Task: estimate the r2SCAN+rVV10 result for the band of the symmetric C-H stretch of CH3 bonded to Si (3 modes per cell) at the reacting site after the step SiMe3(NMe2) → SiMe3* + NMe2* on bare buckled-dimer Ge(100)-p(2×2) surface (1.3 nm² cell) (remark: the product may have lower forms).
Answer: harmonic wavenumber (intensity-weighted mean) 2999 cm-1, anharmonic wavenumber (Morse estimate) 2871 cm-1 and harmonic wavenumber with D in place of H 2154 cm-1

Q: What does r2SCAN + T-matrix give for interstitial Al in 4H-SiC (space group P63mc) (4H polytype, charge +3) (remark: not checked against measurements; the defect's scattering is probably a little low; a charged defect's resonance can depend on the cell's size)?
A: The lowest resonant phonon-scattering frequency (sharp or broad, from the scattering phase shifts) is 8.8 THz.

Task: estimate the HSE06 hybrid DFT result for Ni_i–B_Si in Si (charge 0, spin 1/2, about Cs symmetry, nucleus: Si with 4 Si at 2.35 to 2.37 Å, 4.68 Å from the atom with the most spin) (remark: the isotropic part lacks core polarization).
Answer: isotropic ²⁹Si hyperfine coupling a -12.4 MHz and axial ²⁹Si hyperfine coupling b (A∥ = a + 2b) -2.13 MHz

Task: estimate the r2SCAN meta-GGA result for Zr on Al's site next to Zr on Al's site in α-Al2O3 (space group R-3c) (in its lowest form at each charge) (remark: the spin is unsure; not checked against measurements).
Answer: relaxation volume (charge 0) 23.4 Å³, slope of the formation energy with tensile biaxial strain in the (001) plane (charge 0) -729 meV/% and slope of the formation energy with tensile strain under uniaxial stress along [100] (charge 0) -257 meV/%

Q: What does r2SCAN+rVV10 give for a C atom (bonded to 3 H and N; one of 6 alike) of intact adsorbed ZrCp(NMe2)3 on clean c-TaN(100) with a distorted structure (coverage 0.65 per nm²) (remark: the thin slab distorts; the surface is metastable, as it has a lower form)?
A: The shortest bond length C-H is 1.09 Å, the longest bond length C-H is 1.10 Å, the bond length C-N is 1.47 Å and the height above the adsorbate-free surface's top heavy atom is 2.2 Å.

Q: What does LAK on r2SCAN geometries give for a Ga atom (bonded to 4 O at 1.85 to 1.88 Å) in amorphous indium gallium zinc oxide with an atomic ratio of In:Ga:Zn = 3:2:1 (defect-free, quenched sample 6) (remark: such values missed their lab check; a learned potential made the glass)?
A: The quadrupole coupling C_Q of ⁷¹Ga is 11.2 MHz.

Task: estimate the r2SCAN ΔSCF on r2SCAN+rVV10 geometries result for a Cr atom (in C5CrO5; bonded to 5 C, and to O of the surface) of the adsorbed product of the step Cr(CO)6 → Cr(CO)5* + CO on silanol-terminated SiO2 (α-cristobalite, (101) face) with 4.9 single ≡Si–OH sites per nm² (coverage 0.61 per nm²) (remark: not checked against measurements; the product may have lower forms; less sure for a transition metal in a compound).
Answer: core-level Cr 2p3/2 binding-energy shift (relative to Cr bonded to 6 C in gaseous Cr(CO)6) -1.14 eV, initial-state part of the Cr 2p3/2 shift (relative to Cr bonded to 6 C in gaseous Cr(CO)6) -0.58 eV and final-state (screening) part of the Cr 2p3/2 shift (relative to Cr bonded to 6 C in gaseous Cr(CO)6) -0.56 eV

Task: estimate the B3LYP-D4/C-PCM with no outer waters result for the monocation [Ca(NH2OH)(OH)(H2O)6]⁺ in water solution (dodecahedral, singlet, ligand bound by 1 amine N, protonated at O on N; ligand, in any protonation state: hydroxylamine).
Answer: bond length from Ca to the ligand's amine N 2.650 Å, bond length from Ca to hydroxide 2.330 Å, shortest bond length from Ca to water 2.462 Å and longest bond length from Ca to water 2.582 Å